Calculations on MgRhH (I4/mmm, tetragonal) with r²SCAN+rVV10 yield a theoretical density of 6.52 g/cc, an energy relative to competing phases of -44 meV atom⁻¹, a cohesive energy of the solid of 3.78 eV/atom and a DOS at EF of 0.21 per eV per atom.
Calculations on Pb4SeBr6 (Cm, monoclinic) with r2SCAN yield a heat of formation of -1.0 eV/atom.
Calculations on Y2O2S (P63/mmc) with r2SCAN yield a total (electronic + ionic) dielectric constant of 13. As measured, Y2O2S (P-3m1) has a static permittivity of 18 (approximate).
With PBE, we obtain for Zr2Ti2Cu3 (P6/mmm, hexagonal) a theoretical density of 6.89 g/cc, an energy relative to competing phases of 27 meV atom⁻¹, a cohesive energy of the solid of 4.92 eV/atom and a DOS at EF of 1.25 per eV per atom.
With r2SCAN, we obtain for Li2ZnGa (F-43m, cubic) a minimum plasma frequency over polarization directions of 7.39 eV, a solar absorption efficiency of a flat surface of 27 %, a −Re(ε)/Im(ε) at a wavelength of 800 nm of 5.59, a reflectance R at λ = 800 nm of 92 %, a luminous transmittance in daylight (10 nm film) of 83 % and a reflectance contrast between polarisations at 800 nm of 0 points.
Calculations on K2Sr2Pt (R-3m, rhombohedral) with r²SCAN+rVV10 yield a heat of formation of -0.3 eV/atom.
Calculations on Mg2GeO4 (Fd-3m, cubic) (temperature: 300, bands: hse06, carriers: electrons, doping: 19) with phonons at Γ and the response to a field (r²SCAN) yield an ε_static as supplied to AMSET of 8.0 and an effective polar optical phonon energy of 83 meV.
With G₀W₀@r²SCAN, we obtain for CdInGaTe4 (I-4, tetragonal) a lowest direct r2SCAN+G0W0 bandgap of 2.03 eV and a minimum direct gap minus fundamental gap from G0W0 on top of r2SCAN of 0.00 eV.
Calculations on CsScSn2O6 (Immm) with r²SCAN+rVV10 yield a modulus of elasticity in shear of 29.8 GPa and an elastic modulus (E) of 77.7 GPa.
With r2SCAN, we obtain for Li2In3 (P4/m, tetragonal) a theoretical density of 5.62 g/cc, an energy relative to competing phases of 47 meV atom⁻¹, a cohesive energy of the solid of 2.35 eV/atom and a DOS at EF of 0.30 per eV per atom.
Calculations on LiLaMg2 (P4/mmm) with PBEsol yield a theoretical density of 3.26 g/cc and a DOS at EF of 1.03 per eV per atom.
Calculations on YAgS2 (P-421m, tetragonal) with r²SCAN+rVV10 yield a mean atomic volume of 22 Å³ per atom.